First-principles data

bare monoclinic-phase HfO2 (001) substrate, O atom (bonded to C, and to 2 Hf of the surface) of intact adsorbed CO2, surface coverage 0.95 nm⁻²
functional: PBEsol ΔSCF on r2SCAN+rVV10 geometries
remark: not checked against measurements; the surface is metastable, as it has a lower form
chemical shift ΔE_b of the oxygen 1s binding energy relative to oxygen bonded to carbon in CO2 vapour: -2.96 eV

aluminium arsenide (#216), Be_Al at the Al core of the 30° Shockley partial dislocation, Burgers vector 1/6⟨112⟩, line along ⟨110⟩, glide plane (111), core structure: glide set, with its core atoms paired along the line, one defect per 16.1 Å of line
functional: DFT-r2SCAN
remark: this method missed its lab check in Si; includes the potential of a charged line, which depends on the cell
segregation energy to the dislocation with E_F at VBM + 0.69 eV, sign chosen so that positive means attraction: 1.11 eV
segregation energy to the dislocation with E_F at VBM + 1.4 eV, sign chosen so that positive means attraction: -0.12 eV

NiCl adsorbate on the Si termination of NiSi2(111) with an existing N(CH3)2 adlayer (3.5 N(CH3)2 nm⁻²), slab area 1.15 × 10⁻¹⁴ cm² per cell
functional: r2SCAN+rVV10//rev-vdW-DF2
remark: the same calculation in rev-vdW-DF2 missed its lab check on clean surfaces
ΔE_f (vs. Ni(s), HCl(g), H2(g)): -1.31 eV
adsorption energy difference from the bare surface (positive if weaker): 0.10 eV

clean Ir(111) surface, band of the C-H stretch of CH3 bonded to C (the higher in wavenumber of 2 such; one mode per cell) at the reacting site after the step Pt(MeCp)Me3 → Pt(MeCp)Me2* + Me*, computational cell 1.0 nm² in area
functional: rev-vdW-DF2
remark: not checked against measurements; other bonds also changed, which the equation doesn't show; the product may have lower forms
infrared band strength per cell for out-of-plane polarisation: 3.1 km/mol

A-lanthanum(III) oxide, Y–Ge defect pair (Y_La–Ge_La), defect charge of +1
functional: DFT-r2SCAN
remark: such values missed their lab check
initial-state O 1s core-level shift ΔE_B with respect to the perfect crystal for the atom at 4.4 Å from the defect centre: -0.27 eV
initial-state O 1s core-level shift ΔE_B with respect to the perfect crystal for the atom at 5.0 Å from the defect centre: 0.01 eV
initial-state O 1s core-level shift ΔE_B with respect to the perfect crystal for the atom at 5.2 Å from the defect centre: -0.27 eV

regular Si-Si bond with added H and F near the interface of Si4O5N2 on Si(001), distance from interface 1 into the Si: 1.0 Å
functional: DFT-r2SCAN
remark: one site in one model; a metastable level in HSE06; its rebonding leaves an atom further out short of a bond; the defect moves or rebonds away from this site; the same calculation in HSE06 missed its lab check
thermodynamic transition level ε(+2/+1) relative to the Si valence band maximum: 0.37 eV

OH-terminated α-cristobalite SiO2(101) with 4.9 single Si-OH groups per nm², band of the O-H stretch of hydrogen-bonded OH2 bonded to La (one mode per cell) at the reacting site after the step La-O-H* + Hf(NMe2)4 → La-O-Hf(NMe2)3* + HNMe2 (earlier: LaCp3 binds at O-H and loses Cp as CpH, then H2O replaces the grafted group's Cp with OH, releasing CpH (twice)), computational cell 1.6 nm² in area
functional: rev-vdW-DF2
remark: other bonds also changed, which the equation doesn't show; the product may have lower forms
average interatomic distance in the bonds that stretch: 1.007 Å

single copper adatom on Ta(110) whose surface layer is a quarter Mn
functional: DFT-PBEsol
remark: the same calculation in r2SCAN+rVV10 missed its lab check on metal adatoms; the clean slab's structure differs between functionals; the added element's arrangement is assumed
adatom binding energy relative to the free atom (negative = bound): -4.110 eV

zinc blende gallium(III) arsenide, Ni dopant on a Ga site (Ni_Ga), lowest-energy structure taken separately for each charge
functional: DFT-r2SCAN
Ω_rel at q = 0: -7.0 Å^3
formation energy sensitivity to equibiaxial tensile strain in the (001) plane for the defect with charge 0, ∂E_form/∂ε: 36 meV/%
dE_f/dε for uniaxial stress ∥ [110] (ε > 0 in tension, q = 0, min. over orientations): 18 meV/%
dE_f/dε for uniaxial stress ∥ [110] (ε > 0 in tension, q = 0, max. over orientations): 18 meV/%

reaction AlI3* → AlI2* + I* on Al-terminated θ-CuAl2(001) precovered with 3.8 (Cp) per nm², slab area 1.83 × 10⁻¹⁴ cm² per cell
functional: harmonic transition-state theory on rev-vdW-DF2
remark: this method missed its lab check on clean surfaces' barriers; the search may have missed a lower arrangement of the layer; no saddle, and the path may rise further; may be too fast, as any rise to the separated fragments isn't counted
log10 of the reactive sticking coefficient at 300 °C, neglecting site blocking by the layer: -8.5

the reaction Al(N(CH3)2)Br2* → Al(N(CH3)2)Br* + Br* on Al-terminated D023-ZrAl3(110)
functional: rev-vdW-DF2
Al-Br bond length in the transition state (breaking bond): 3.05 Å
rigid-slab imaginary frequency at the first-order saddle point, given as a positive number: 42 1/cm
net Bader charge of the adsorbate at the transition state: -1.28 e
zero-point energy correction to the forward activation energy: -0.01 eV

gaseous TaF3Cl, name: chlorotrifluorotantalum
functional: binary-encounter-Bethe (BEB) theory on G0W0 levels//ωB97X-D3(BJ)
remark: not checked against measurements
rate coefficient for ionization by electron impact (Maxwell–Boltzmann distribution, k_BT_e = 2 eV): 1.8e-16 m³/s
rate coefficient for ionization by electron impact (Maxwell–Boltzmann distribution, k_BT_e = 3 eV): 1.5e-15 m³/s
rate coefficient for ionization by electron impact (Maxwell–Boltzmann distribution, k_BT_e = 5 eV): 1e-14 m³/s
rate coefficient for ionization by electron impact (Maxwell–Boltzmann distribution, k_BT_e = 10 eV): 6.1e-14 m³/s

SiH2Cl(ads) on Si-terminated t-MoSi2(112) (F precoverage = 16.9 nm⁻²), slab area 1.24 × 10⁻¹⁴ cm² per cell
functional: rev-vdW-DF2
remark: this method missed its lab check on clean surfaces; the surface itself rearranges; the layer rearranges into a higher form than its reference, and a lower one may exist; an adsorbed state may be short-lived; the layer has a lower arrangement that the search missed; may include a further rebuilding of the surface
adsorption energy difference from the bare surface (positive if weaker): 1.64 eV

ZrCp(NMe2)3 adsorbed on fluorinated bixbyite In2O3(111), with 3.4 bridging F per nm², non-dissociative adsorption, θ = 0.56 nm⁻²
functional: HSE06-D3//r2SCAN+rVV10
remark: not checked against measurements; a bond of the surface opens
E_ads (negative for stable adsorption): -2.72 eV

wurtzite gallium(III) nitride, Ir interstitial (Ir_i), charge 0, spin 1/2, about Cs symmetry, nucleus: Ga with 4 N at 1.88 to 1.96 Å, 3.63 Å from the atom with the most spin, mean of 2 alike
functional: PBEsol on HSE06 geometries
C_Q(⁶⁹Ga): -9.68 MHz
∫(ρ↑ − ρ↓) dV over the atom's Voronoi cell: 0.010 electrons

carbon in place of silicon close to where SiO2 meets the polar surfaces of the 4H polytype of SiC, 4H-SiC(000-1)/a-SiO2, C face, interface 2, 2.3 Å into a-SiO2, site coordinated by 4 O
functional: DFT-HSE06
remark: one site in one model; a metastable level; includes a wider rearrangement of the stack; involves a charge that breaks a bond of the interface's own; not converged with the cell's size; this method missed its lab check
defect level (0/-1) above E_V of 4H-SiC: 2.96 eV
0/-1 ionization level below the CBM of 4H-SiC: 0.18 eV
thermodynamic transition level ε(0/-1) relative to the valence band maximum of amorphous SiO2: 5.22 eV
thermodynamic transition level (0/-1), energy below the conduction band minimum of amorphous SiO2: 2.25 eV
defect level (-1/-2) above E_V of 4H-SiC: 2.49 eV
-1/-2 ionization level below the CBM of 4H-SiC: 0.65 eV